DFT results

According to PBE, MnS2 [#58] ((001) biaxial strain, ε_∥ = +4.5%, ε_⊥ = 0) has a max. atomic spin moment m_s of 1.713 Bohr magnetons, a strain-induced change in total energy of 45.50 meV/atom and a half-trace of the in-plane stress tensor (compression negative) of 9.516 GPa. Experiment gives unstrained MnS2 (Pa-3) an ordered moment of 5 μB (for Mn, 4.2 K).
According to PBE+U, Ca4GdAu2 [P-1] has a max. atomic spin moment m_s of 7.120 Bohr magnetons.
According to PBE+U, Cr3SbO7 [R3m] has a max. atomic spin moment m_s of 2.970 Bohr magnetons.
According to PBE, rutile FeF2 (under uniaxial strain of -1% in the [100] direction) has a max. atomic spin moment m_s of 3.603 Bohr magnetons, a strain-induced change in total energy of 0.254 meV/atom and an axial stress under uniaxial loading (tensile positive) of -0.476 GPa. When unstrained FeF2 (P42/mnm) is measured, the ordered moment is 4 μB (for Fe, 23 K).
At the PBE level, inverse trirutile Cr2TeO6 ((001) biaxial strain, ε_∥ = +1.5%, ε_⊥ = 0) (remark: not the ground state) shows a max. atomic spin moment m_s of 2.771 Bohr magnetons and a half-trace of the in-plane stress tensor (compression negative) of 5.854 GPa. As measured, unstrained Cr2TeO6 (P42/mnm) has an ordered moment of 2.45 μB (for Cr, 4.2 K).
According to HSEsol, La2FeGaO6 [#123] (remark: doubtful) has a max. atomic spin moment m_s of 1.736 Bohr magnetons.
At the PBE level, Ta3FeAl2C [#227] shows a max. atomic spin moment m_s of 0.000 Bohr magnetons.
At the PBE level, SrCu2B2O6 [#140] ((100) biaxial strain, ε = +3%) (remark: not the ground state; doubtful) shows a max. atomic spin moment m_s of 0.001 Bohr magnetons, a strain-induced change in total energy of 5.684 meV/atom and a half-trace of the in-plane stress tensor (compression negative) of 3.750 GPa.
At the r²SCAN level, Na11Ag3Fe2O9 [#143] shows a max. atomic spin moment m_s of 3.960 Bohr magnetons.
At the PBE+U level, LiYVO4 [#129] shows a max. atomic spin moment m_s of 0.980 Bohr magnetons.
At the r²SCAN level, NiZn2Ta2O8 [C2/c] shows a max. atomic spin moment m_s of 1.700 Bohr magnetons.
At the PBE+U level, GdCoSn [#62] shows a max. atomic spin moment m_s of 6.950 Bohr magnetons.
At the LDA level, CdCl2-type CoCl2 [#166] shows a max. atomic spin moment m_s of 2.401 Bohr magnetons. In the lab, CoCl2 (R-3m) shows an ordered moment of 3.1 μB (rhombohedral, for Co, neutron diffraction).
At the PBEsol level, Nb3VSe4Te4 [#156] shows a max. atomic spin moment m_s of 0.751 Bohr magnetons.
At the rev-vdW-DF2 level, VTaO4 [#115] shows a max. atomic spin moment m_s of 1.831 Bohr magnetons.
According to r²SCAN, K2CoNiF6 [#225] has a max. atomic spin moment m_s of 2.720 Bohr magnetons.